DFT results

Within PET-OMat-S (machine-learned potential), the neutral Te vacancy (site 2 of 2) in La₆Sb₂AsTe₃ [P1̄] (36-atom supercell, elemental reference states) is found to have a defect formation energy of 4.07 eV.
Within SOGGA11, the neutral In vacancy in CoNiInSb [Pmma] (32-atom supercell, elemental reference states) (remark: doubtful: it includes the strain energy of another functional's geometry) is found to have a defect formation energy of 2.05 eV.
A neutral Fe-on-Al antisite defect in Fe₂AlGe [P4/mmm] (32 atoms per supercell) was studied in HISS, where its density of states within about 0.4 eV of the Fermi level equals 0.265 states/eV per atom, its spin polarisation near the Fermi level equals -31.46 % and its largest spin moment on one atom equals 3.100 μB.
a (010)-oriented SnBiSe₃ surface [P2₁/m] (8.1 Å thick) was studied in HSE06 (remark: doubtful: it includes the strain energy of another functional's geometry), where its surface energy equals 0.12 J/m2.
Within SG4, a (101)-oriented Zr₄IrPt surface [P4/mcc] (4.2 Å thick) (remark: doubtful: it includes the strain energy of another functional's geometry) is found to have a surface energy of 1.98 J/m2.
MgIr₂Sn₂ [P3̄m1] was studied in GGA-PBEsol, where its elastic constant C33 equals 295.5 GPa, its elastic constant C44 equals 54.34 GPa, its Poisson's ratio (Hill average) equals 0.320, its longitudinal speed of sound in a polycrystal equals 4.328 km/s, its transverse speed of sound in a polycrystal equals 2.227 km/s and its elastic Debye temperature equals 280.0 K.
The (100) surface of BaGa3Al [I4mm] (11.4 Å film) was studied in r2SCAN+SOC (remark: doubtful), where its density of states within about 0.2 eV of the Fermi level equals 0.457 states/eV per atom.
Within GGA-PBEsol, Fe substituting for Ni (next to 4 Ir and 8 Ni) in IrNi6Cu [P4/mmm] (1 in 24) is found to have a lattice constant a of 3.545 Å, a lattice constant c of 7.005 Å, a mean distance from the doped site to its 12 nearest neighbours of 2.511 Å and a change in volume per atom of 0.333 %.
Within vdW-DF2, Ti₂TaNi₂Al₅ [P4/mbm] is found to have a density of states within about 0.4 eV of the Fermi level of 0.634 states/eV per atom.
Within r2SCAN+D3(BJ), a (010)-oriented K₂HOCl surface [P2₁/m] (8.3 Å thick) is found to have an ionization energy of 5.05 eV.
A Fe substitutional on Al (3-fold site) in NiAl₃ (nickel trialuminide) [Pnma] (Fe doping level: 2.08%) was studied in GGA-PBEsol, where its lattice constant a equals 6.581 Å, its lattice constant b equals 7.294 Å, its lattice constant c equals 4.759 Å, its mean distance from the doped site to its 3 nearest neighbours equals 2.527 Å and its change in volume per atom equals -0.580 %.
Within r²SCAN, Sr₂Pb₂Sb₂O [I4mm] is found to have a mean electron mass of 0.13 m_e.